formula; symmetry; case; theory; remark; magnetic moment [Bohr magnetons per atom]
tetragonal ScTbGe; I4/mmm; (001)-oriented surface, 7.7 Å film; r2SCAN; -; 1.89
tetragonal Cr₂La₂CSi₂; I4/mmm; (100)-oriented surface, 7.9 Å film; r2SCAN; -; 0.58
FeCo2; C2/m; (001) surface, 4.0 Å film; PBEsol; -; 2.11
rhombohedral Ni₃Pd₃Co; R3m; (112̄0)-oriented surface, 6.5 Å film; r2SCAN; -; 0.78
rhombohedral Al₄Pt₂Ti; R3̄m; (0001)-oriented surface, 13.8 Å film; HSE06; -; 0.15
Al₃Ni₂Mn; -; film with its surfaces parallel to the (110) planes, about 8 Å thick; PBEsol; -; 0.45
tetragonal Al₅CoIr₄; P4/mmm; (110)-oriented surface, 8.4 Å film; HSE06; -; 0.06
GaTi₂N; -; film with its surfaces parallel to the (112̄0) planes, about 9 Å thick (on the ordered crystal's own axes), with Zr for the outermost Ti; HSE06; -; 0.06
AgCo4MnTe2Se6; R3m; -; HSE06; -; 0.29
tetragonal Co₇Mn₃; P4/mmm; -; HSE06; "not the ground state; doubtful"; 2.38
tetragonal RhIr₂Cr; I4̄m2; (100)-oriented surface, 3.8 Å film; PBEsol; doubtful: this method may have relaxed the cell to another structure than the given one; 0.39
CoNi2Cu; I4/mmm; -; mTASK; -; 0.88